Relaxed structures from a DFT study of the step O-H* + Si2Cl6 → O-Si(SiCl3)Cl2* + HCl (SiCl3 = trichlorosilyl) on amorphous InGaZnO4 with 6.9 OH per nm²

They can include metastable forms, forms that only their symmetry keeps from distorting, and reference structures, such as a clean host or a free molecule. Many lattices were held, and may come from another functional. Learned potentials proposed many of the starting structures, and made any amorphous part.

A slab (5 Cl, 12 Ga, 13 H, 12 In, 55 O, 2 Si and 12 Zn atoms), relaxed in r2SCAN+rVV10 with the first 49 atoms held:
111
Lattice="10.829 0 0 0.3179 10.7511 0 0 0 25" pbc="T T F"
H 6.159 1.301 4.788
H 9.985 6.903 4.75
O 6.706 1.677 5.482
H 1.832 8.44 5.487
O 10.09 6.826 5.7
O 8.868 9.608 5.8
H 6.772 5.285 5.884
O 2.513 8.651 6.131
H 3.297 10.146 6.311
O 6.423 4.947 6.713
Zn 3.717 7.121 6.652
Zn 6.086 3.032 6.78
O 2.601 5.678 6.766
Zn 0.766 6.134 6.838
Ga 9.493 8.29 6.821
In 7.698 0.346 6.874
O 3.888 10.652 6.912
O 5.386 7.717 7.192
O 0.259 7.92 7.801
O 4.489 2.702 7.864
Ga 4.83 9.322 7.923
O 7.258 2.042 8.019
O 1.716 3.176 7.993
Zn 1.709 9.127 7.986
H 9.552 5.044 8.146
O 6.345 10.305 8.126
In 2.622 1.39 8.152
O 10.501 5.272 8.197
O 8.415 7.617 8.2
In 3.377 4.463 8.328
In 6.727 6.307 8.395
O 9.246 10.39 8.537
O 0.994 0.127 8.631
O 3.435 8.628 8.993
O 4.987 5.459 9.332
Ga 10.218 0.599 9.431
In 5.629 1.426 9.35
O 8.09 4.944 9.369
O 9.913 2.411 9.484
Zn 8.079 2.971 9.499
In 7.68 9.351 9.533
In 0.573 3.853 9.64
In 10.23 7.105 9.588
O 3.678 0.929 9.87
O 2.184 5.177 9.933
Zn 4.381 7.154 10.131
O 6.286 7.765 10.135
O 6.467 2.804 10.714
Zn 2.419 8.978 10.718
O 0.557 8.515 10.636
O 6.598 0.081 10.726
O 1.537 2.365 10.88
Zn 5.652 4.556 11.048
O 10.401 5.535 10.967
Ga 8.673 4.978 11.194
O 8.761 8.308 11.227
O 9.955 0.353 11.283
Ga 2.895 1.195 11.624
O 3.314 7.323 11.664
Ga 7.093 7.533 11.82
Ga 10.274 9.345 11.855
O 8.907 3.306 11.98
In 2.298 5.435 12.034
O 7.171 5.706 11.982
O 3.035 10.112 12.078
In 10.756 2.184 12.22
In 6.552 1.265 12.359
O 4.238 4.575 12.403
O 4.462 1.641 12.632
O 6.013 8.494 12.929
Zn 4.096 8.639 12.924
O 1.635 1.344 13.227
O 0.967 4.073 13.301
Ga 4.722 3.23 13.541
O 1.309 6.621 13.565
O 10.777 9.626 13.614
O 7.431 0.033 13.826
O 6.602 2.949 13.796
Ga 8.406 3.379 13.793
H 1.853 7.307 14.018
Zn 1.875 10.31 13.967
O 9.742 2.128 14.233
O 9.118 4.969 14.361
Ga 6.952 9.21 14.356
Zn 9.213 0.325 14.518
Ga 0.241 5.374 14.524
O 8.306 7.971 14.525
O 2.865 8.693 14.477
In 1.5 2.561 14.883
O 3.628 3.079 15.054
Cl 4.876 6.201 15.13
Zn 10.298 8.473 15.092
H 3.359 8.764 15.306
Ga 8.57 6.392 15.415
O 5.707 9.283 15.688
O 1.397 0.673 15.798
H 3.818 3.714 15.758
O 10.386 6.705 15.764
O 0.99 4.297 15.96
H 5.685 10.14 16.127
O 9.993 10.113 16.17
H 0.61 0.429 16.308
O 7.413 5.976 16.748
H 0.563 4.378 16.818
H 9.337 10.033 16.869
Si 5.842 6.109 16.951
Cl 5.103 4.386 17.818
Cl 3.552 8.847 17.93
Si 5.285 7.876 18.401
Cl 6.829 9.207 18.635
Cl 5.004 7.054 20.254

A slab (5 Cl, 12 Ga, 13 H, 12 In, 55 O, 2 Si and 12 Zn atoms), relaxed in rev-vdW-DF2 with the first 49 atoms held:
111
Lattice="10.829 0 0 0.3179 10.7511 0 0 0 25" pbc="T T F"
H 6.159 1.301 4.788
H 9.985 6.903 4.75
O 6.706 1.677 5.482
H 1.832 8.44 5.487
O 10.09 6.826 5.7
O 8.868 9.608 5.8
H 6.772 5.285 5.884
O 2.513 8.651 6.131
H 3.297 10.146 6.311
O 6.423 4.947 6.713
Zn 3.717 7.121 6.652
Zn 6.086 3.032 6.78
O 2.601 5.678 6.766
Zn 0.766 6.134 6.838
Ga 9.493 8.29 6.821
In 7.698 0.346 6.874
O 3.888 10.652 6.912
O 5.386 7.717 7.192
O 0.259 7.92 7.801
O 4.489 2.702 7.864
Ga 4.83 9.322 7.923
O 7.258 2.042 8.019
O 1.716 3.176 7.993
Zn 1.709 9.127 7.986
H 9.552 5.044 8.146
O 6.345 10.305 8.126
In 2.622 1.39 8.152
O 10.501 5.272 8.197
O 8.415 7.617 8.2
In 3.377 4.463 8.328
In 6.727 6.307 8.395
O 9.246 10.39 8.537
O 0.994 0.127 8.631
O 3.435 8.628 8.993
O 4.987 5.459 9.332
Ga 10.218 0.599 9.431
In 5.629 1.426 9.35
O 8.09 4.944 9.369
O 9.913 2.411 9.484
Zn 8.079 2.971 9.499
In 7.68 9.351 9.533
In 0.573 3.853 9.64
In 10.23 7.105 9.588
O 3.678 0.929 9.87
O 2.184 5.177 9.933
Zn 4.381 7.154 10.131
O 6.286 7.765 10.135
O 6.467 2.804 10.714
Zn 2.419 8.978 10.718
O 0.55 8.517 10.659
O 6.566 0.061 10.753
O 1.541 2.378 10.93
O 10.413 5.533 10.99
Zn 5.631 4.555 11.078
Ga 8.672 4.974 11.214
O 9.944 0.356 11.303
O 8.757 8.305 11.26
Ga 2.908 1.195 11.653
O 3.306 7.31 11.672
Ga 7.082 7.535 11.844
Ga 10.278 9.345 11.908
O 8.905 3.307 12.039
O 7.162 5.697 12.014
In 2.272 5.426 12.068
O 3.039 10.104 12.096
In 10.758 2.175 12.281
In 6.564 1.259 12.394
O 4.239 4.595 12.467
O 4.467 1.643 12.678
Zn 4.091 8.613 12.946
O 6.015 8.451 13.011
O 1.638 1.328 13.296
O 0.969 4.076 13.379
Ga 4.718 3.236 13.608
O 1.296 6.648 13.618
O 10.757 9.626 13.688
O 7.412 0.016 13.898
O 6.605 2.938 13.859
Ga 8.408 3.407 13.865
Zn 1.887 10.291 14.047
H 1.876 7.309 14.093
O 9.745 2.14 14.315
O 9.111 5.003 14.46
O 2.89 8.667 14.535
Ga 6.891 9.215 14.473
Zn 9.178 0.342 14.619
Ga 0.257 5.392 14.616
O 8.256 8.007 14.796
In 1.504 2.545 14.974
O 3.654 3.046 15.15
Zn 10.274 8.49 15.203
Cl 4.925 6.159 15.296
H 3.455 8.788 15.328
Ga 8.568 6.38 15.6
O 5.549 9.365 15.719
O 1.442 0.652 15.907
H 3.839 3.699 15.853
O 10.405 6.714 15.892
O 1.034 4.309 16.061
H 5.528 10.246 16.133
O 10.046 10.167 16.283
H 0.619 0.404 16.384
H 0.573 4.365 16.916
O 7.453 5.873 16.959
H 9.392 10.086 16.999
Si 5.866 6.029 17.146
Cl 5.082 4.312 18.011
Cl 3.473 8.673 18.107
Si 5.279 7.815 18.578
Cl 6.762 9.248 18.704
Cl 5.105 7.032 20.473

A slab (5 Cl, 12 Ga, 13 H, 12 In, 55 O, 2 Si and 12 Zn atoms), relaxed in PBEsol with the first 49 atoms held:
111
Lattice="10.829 0 0 0.3179 10.7511 0 0 0 25" pbc="T T F"
H 6.159 1.301 4.788
H 9.985 6.903 4.75
O 6.706 1.677 5.482
H 1.832 8.44 5.487
O 10.09 6.826 5.7
O 8.868 9.608 5.8
H 6.772 5.285 5.884
O 2.513 8.651 6.131
H 3.297 10.146 6.311
O 6.423 4.947 6.713
Zn 3.717 7.121 6.652
Zn 6.086 3.032 6.78
O 2.601 5.678 6.766
Zn 0.766 6.134 6.838
Ga 9.493 8.29 6.821
In 7.698 0.346 6.874
O 3.888 10.652 6.912
O 5.386 7.717 7.192
O 0.259 7.92 7.801
O 4.489 2.702 7.864
Ga 4.83 9.322 7.923
O 7.258 2.042 8.019
O 1.716 3.176 7.993
Zn 1.709 9.127 7.986
H 9.552 5.044 8.146
O 6.345 10.305 8.126
In 2.622 1.39 8.152
O 10.501 5.272 8.197
O 8.415 7.617 8.2
In 3.377 4.463 8.328
In 6.727 6.307 8.395
O 9.246 10.39 8.537
O 0.994 0.127 8.631
O 3.435 8.628 8.993
O 4.987 5.459 9.332
Ga 10.218 0.599 9.431
In 5.629 1.426 9.35
O 8.09 4.944 9.369
O 9.913 2.411 9.484
Zn 8.079 2.971 9.499
In 7.68 9.351 9.533
In 0.573 3.853 9.64
In 10.23 7.105 9.588
O 3.678 0.929 9.87
O 2.184 5.177 9.933
Zn 4.381 7.154 10.131
O 6.286 7.765 10.135
O 6.467 2.804 10.714
Zn 2.419 8.978 10.718
O 0.558 8.516 10.637
O 6.573 0.07 10.737
O 1.535 2.361 10.894
O 10.41 5.539 10.967
Zn 5.671 4.567 11.052
Ga 8.683 4.978 11.189
O 8.759 8.309 11.235
O 9.95 0.352 11.284
Ga 2.9 1.186 11.629
O 3.3 7.314 11.647
Ga 7.09 7.531 11.823
Ga 10.281 9.346 11.858
O 8.914 3.314 11.985
In 2.316 5.412 12.045
O 7.184 5.704 11.986
O 3.054 10.098 12.079
In 10.758 2.178 12.238
In 6.548 1.249 12.376
O 4.279 4.611 12.43
O 4.457 1.641 12.65
Zn 4.097 8.6 12.908
O 6.008 8.412 12.994
O 1.638 1.312 13.235
O 0.968 4.053 13.318
Ga 4.729 3.235 13.54
O 1.403 6.569 13.634
O 10.77 9.601 13.625
O 6.607 2.927 13.801
Ga 8.408 3.381 13.796
O 7.704 10.747 13.87
Zn 1.884 10.279 13.99
H 1.942 7.287 14.083
O 9.718 2.099 14.223
O 9.123 4.955 14.409
Ga 6.894 9.185 14.432
Zn 9.178 0.303 14.515
O 2.904 8.665 14.484
Ga 0.269 5.36 14.558
O 8.267 7.985 14.698
In 1.535 2.534 14.896
O 3.648 3.148 15.072
Zn 10.259 8.475 15.125
H 3.488 8.787 15.265
Ga 8.578 6.361 15.489
H 3.719 3.967 15.608
O 5.581 9.28 15.699
O 1.423 0.646 15.811
O 10.404 6.7 15.779
Cl 4.6 6.16 15.857
O 1.019 4.266 15.988
H 0.572 0.395 16.243
H 5.577 10.138 16.158
O 10.073 10.153 16.172
H 0.54 4.29 16.835
O 7.475 5.85 16.829
H 9.426 10.082 16.896
Si 6 6.104 17.387
Cl 7.378 9.367 18.449
Cl 4.045 9.027 18.532
Cl 5.442 4.531 18.577
Si 5.82 8.039 18.731
Cl 5.977 7.447 20.685
